PW91 run on Zr2N2ClBr, Bi_Zr (site 1 of 2) in a sheet, 1 in 8 (remark: doubtful: the moment doesn't fit the electron count, so bands are partly filled on this k-mesh) finished: net spin moment of the cell = 0.554 μB, largest spin moment on one atom = 0.041 μB
LDA run on InSbTe3 [R3m], free-standing 2D crystal, 3 layers (remark: doubtful) finished: density of states within about 0.2 eV of the Fermi level = 0.150 states/eV per atom